elementary step Cu(acac)2(ads) → Cu(CH3C(O)CHC(CH2)O)(acac)(ads) + H(ads) on the Al-terminated (001) surface of θ-CuAl2 precovered with 1.6 CH3CH(CH2)CH3 per nm², 1.83 nm² cell, acac: acetylacetonate by RPBE//rev-vdW-DF2 (remark: the surface itself rearranges; a bond is so stretched that an adsorbate may be little more than its pieces; the layer rearranges into a lower form than its reference; an adsorbed state may be short-lived; it may split as it lands; counts from the reactant's rearranged layer) => activation barrier relative to the adsorbed reactant 1.20 eV
monoclinic ZrO2 in P21/c, F on O's site next to La on Zr's site, charge +1, spin 1/2, on the O site with 3 Zr at a mean 2.09 Å, about C1 symmetry, nucleus: Zr with 7 O at 2.02 to 2.37 Å, 2.12 Å from the atom with the most spin by HSE06 (remark: a lower, rearranged state exists) => ⁹¹Zr nuclear quadrupole coupling constant (NQCC) -45.9 MHz, η_Q 0.12, net unpaired spin inside the atomic Voronoi polyhedron -0.015 electrons, site-projected net spin of s character (PAW sphere) -0.002 electrons, d-projected spin magnetization within the atom's PAW sphere -0.011 electrons
gaseous PH2(NiPr2), name: (diisopropylamino)phosphine by binary-encounter-Bethe (BEB) theory on G0W0 levels//ωB97X-D3(BJ) (remark: not checked against measurements) => incident electron energy at maximum ionization cross section 70 eV
substitutionally Ta-doped Zn2SnO4 (P4122) (6.25% of Zn sites, 1.5×10²¹ cm⁻³), periodic array of neutral dopants, site beside 6 O, at the undoped r2SCAN lattice, site symmetry 1, no spin-orbit coupling by HSE06 on r²SCAN geometries (remark: not checked against measurements) => ratio of doped to pristine conduction band velocity where E_F would lie with one electron per dopant, corrected for the array's zone folding 0.93, Bloch character of the unfolded conduction band at the filling level for one electron per dopant atom 79 %, tantalum admixture in the conduction band at the level reached if each dopant gave one electron 2.7 %, projected weight of the undoped conduction band on the atom to be replaced, at the level one electron per dopant would reach 1.1 %
clean Ir(111), ordered monolayer of the thiol C12H23F3S (R-SH → RS* + ½ H2, R = 12,12,12-trifluorododecyl), 3.14 molecules per nm², 1 per cell by r²SCAN+rVV10 on rev-vdW-DF2 geometries (remark: this kind of calculation missed its lab check; such changes were mostly too negative) => work function change upon coating -0.64 eV
amorphous 3:2:1 indium-gallium-zinc oxide, O atom (bonded to 3 In and 1 Zn at 2.03 to 2.27 Å), defect-free, quenched sample 8 by LAK on r²SCAN geometries (remark: such values missed their lab check; a learned potential made the glass) => ¹⁷O quadrupolar coupling constant C_Q 2.43 MHz
Co(0001) with 1.2 F per nm² on its terrace, etch step *CoF + *F → CoF2(g) (the Co is an adatom, and takes F from the terrace), 0.84 nm² cell by r²SCAN+rVV10 (remark: not checked against measurements; the open-shell product is less sure; the product is barely a minimum) => energy change on desorption of the gaseous product 2.52 eV
Rh at the Σ13 (431) symmetric tilt grain boundary about [-111] in bcc Mo, most stable site, one solute atom per 1.01 nm² by r2SCAN => solute-to-nearest-Mo distance for the Rh solute 2.48 Å, net Bader charge of the Rh solute -1.11 e, Voronoi polyhedral volume of the Rh solute atom 15.5 Å^3
clean NiSi(010) slab (Miller indices referred to the Pnma cell with b shortest), Cl atom (bonded to Si of the surface; one of 2 alike) of intact adsorbed InCl3, coverage 0.89 per nm² by PBEsol ΔSCF on r²SCAN+rVV10 geometries (remark: not checked against measurements; the thin slab distorts; the surface is metastable, as it has a lower form; partly dissociated, with a bond stretched by over 18%; at best metastable, as a reacted form is lower) => Cl 2p3/2 binding energy shift relative to Cl bonded to In in gas-phase InCl3 (work function of the adsorbate-free surface added) -2.32 eV
amorphous Ga2O3, O atom (bonded to 3 Ga; 3.54 Å from the defect) at an O vacancy with one H 3.0 Å away (charge -1; as H on metal; the missing O was bonded to 3 Ga; the metals nearest to the vacant site are Ga at 1.5 Å, Ga at 1.8 Å, Ga at 2.3 Å, Ga at 3.2 Å and Ga at 3.5 Å) by HSE06 on r²SCAN geometries (remark: such values missed their lab check; a learned potential made the glass; metals trap two of the electrons) => ¹⁷O quadrupolar coupling constant C_Q 5.71 MHz
CH3C(CH3)O adsorbate on Pt(111) by detailed balance with unit sticking on rev-vdW-DF2 (remark: this method missed its lab check on binding energies) => log10 of the rate constant for desorption in s⁻¹ at 200 °C 10.2, log10 of the rate constant for desorption in s⁻¹ at 300 °C 11.3, log10 of the rate constant for desorption in s⁻¹ at 400 °C 12.0
a-GaZnO (Ga:Zn = 1:2), O atom (bonded to 1 Ga and 2 Zn; 3.58 Å from the defect) at an O vacancy holding two H (charge +2; as one H on metal and a hydroxyl; the missing O was bonded to 4 Zn; nearest metals Zn at 1.8 Å, Zn at 1.9 Å, Zn at 2.1 Å, Zn at 2.4 Å and Zn at 3.4 Å) by r2SCAN (remark: such values missed their lab check; a learned potential made the glass) => ¹⁷O quadrupolar coupling constant C_Q 3.89 MHz, asymmetry parameter η of the electric field gradient tensor 0.78
rhombohedral AlLaO3, defect pair of O-site N and the O vacancy, charge +1, atom: N with 2 Al at 1.86 to 1.95 Å and 4 La at 2.56 to 2.75 Å, part of the defect by r2SCAN => ground-state q_Bader(N) -2.04 e
amorphous Ga-Zn oxide (Ga:Zn = 1:1), Ga atom (neighbours O at 1.83, 1.85, 1.93, 1.99 and 2.18 Å; nearest metal Zn at 2.94 Å; 4.87 Å from the defect) at an O vacancy holding one H (charge 0; as H on metal; the missing O was bonded to 3 Ga; nearest metals Ga at 1.9 Å, Ga at 2.0 Å, Ga at 2.4 Å, Zn at 2.9 Å and Zn at 3.4 Å) by HSE06 on r²SCAN geometries (remark: not checked against measurements; a learned potential made the glass; it may ionize in a larger cell; this method's Ga and In couplings were 30 to 70% too small in two measured radicals; the isotropic part lacks core polarization; this form is never the stable one in HSE06) => isotropic average Tr(A)/3 of the ⁶⁹Ga hyperfine tensor 64.8 MHz, principal hyperfine parameter A_ii(⁶⁹Ga), smallest by absolute value 63.9 MHz, gallium-69 principal hyperfine parameter A of intermediate magnitude 64.3 MHz, gallium-69 principal hyperfine parameter A of largest magnitude 66.2 MHz
interstitial O near the interface of monoclinic HfO2(001) on amorphous SiO2, 0.1 Å into the monoclinic HfO2 from interface 1, bonded to 1 O at charge +2, bonded to 2 Si at charge -2, Fermi level at the VBM of monoclinic HfO2, against O2 molecules by HSE06 (remark: one site in one model; includes a wider rearrangement of the stack; the defect moves or rebonds away from this site; not converged with the cell's size; its depth differs with its charge; not checked against measurements) => E_f (q = +2) -2.89 eV
In2O3 in the amorphous phase, O atom (bonded to 3 In; to 4 In without the defect; 2.04 Å from the defect) at interstitial H (charge -1; as a hydroxyl; nearest metals In at 2.5 Å, In at 2.6 Å, In at 2.6 Å, In at 2.7 Å and In at 3.0 Å) by LAK on r²SCAN geometries (remark: such values missed their lab check; a learned potential made the glass; it may ionize in a larger cell; metals trap two of the electrons, and in HSE06 such forms are almost never as stable as charge +1; includes a lasting rearrangement of the glass; the sign means little, as η is near 1) => ¹⁷O quadrupolar coupling constant C_Q -3.90 MHz
breaking of the Si-O bond in a cluster model of SiO2, Si(OH)2F-OSiH3, on reaction with H3PO4 in the aqueous phase, 4 further explicit waters, etchant at 1 mol/L, associative path by B3LYP-D4/C-PCM (remark: this method missed its lab check) => free energy rise between the two structures that determine the ωB97M-V barrier (25 °C) 55.7 kJ/mol
antipolar Pbca Hf0.5Zr0.5O2 co-doped with 12.5% Ta on the cation sublattice and 6.25% N on the anion sublattice, stress-free, one quasi-random Hf14Zr14Ta4O60N4 cell by r²SCAN+rVV10 => ECN(N) 3.8, average bond length of N 2.105 Å, ECN(O) 3.4, average bond length of O 2.133 Å
otherwise hydrogen-terminated Si(110) surface, reaction Si(SiH3)4(g) → Si(SiH3)3* + SiH3* (dissociative adsorption) at two bonded surface atoms (bare Si and bare Si), 1.25 nm² cell by r²SCAN+rVV10 (remark: this method missed its lab check on barriers) => E_a (from the adsorbed state) 0.58 eV, E_TS relative to the separated reactants -0.11 eV, barrier ΔE‡ to the back reaction 2.23 eV, maximum cumulative rise in energy from any state to a later one on the reaction profile, net of any dips 0.58 eV
wurtzite GaN in #186, defect pair of Ga-site Be and Ga-site Ca, net spin 1 μB at charge +1 and 0 μB at charge 0 by DD-r²SCAN (remark: from an extrapolated curve; such barriers missed their lab check, and real ones can be far lower) => nonradiative electron capture barrier in the Marcus approximation, charge state +1 before capture 0.93 eV, classical hole-capture energy barrier from the crossing of the configuration-coordinate curves, initial charge 0 0.03 eV, activation barrier for capture of a hole at charge 0, Marcus model 0.04 eV
Os in P63/mmc, Ca migration by the vacancy mechanism, on Os's site, paired with a vacancy of Os by RPBE on r²SCAN geometries (remark: the same calculation in r2SCAN missed its lab check on differences between solutes) => activation energy of diffusion with equilibrium vacancies 5.08 eV, activation energy of diffusion at a fixed vacancy concentration 2.01 eV
bare W(110), band of the W-C stretch of CH bonded to two C and W (mixed with the symmetric W-C stretch of CH bonded to two C and two W; C-C stretch of CH bonded to two C and W; the lower in wavenumber of 2 such; one mode per cell) at the reacting site after the step RuCp2 → Ru(C5H5)* + C5H5*, 1.1 nm² cell by r²SCAN+rVV10 (remark: such values missed their lab check in r2SCAN+rVV10; the product may have lower forms) => ω_harm 357 1/cm, harmonic wavenumber after deuteration (H → D) 342 1/cm
pristine (110) surface of rutile SnO2, ordered monolayer of the carboxylic acid C13H10O2 (R-COOH → RCOO* + H*, R = biphenyl-4-yl, H* on a surface anion) by r²SCAN+rVV10 on rev-vdW-DF2 geometries (remark: this kind of calculation missed its lab check; sensitive to the slab's thickness; at one density or more, not every molecule is bonded to the surface; at one density or more, protons moved, so the layer isn't quite the equation's product) => surface density that minimises the energy per adsorbed molecule (2.33, 3.11 and 4.66 compared) 2.33 molecules/nm²
gaseous InCl3(PMe3), name: trichloro(trimethylphosphine)indium by binary-encounter-Bethe (BEB) theory on Hartree-Fock orbitals with an ωB97M-V threshold (remark: this method missed its lab check) => maximum total electron-impact ionization cross section 24.0 Å²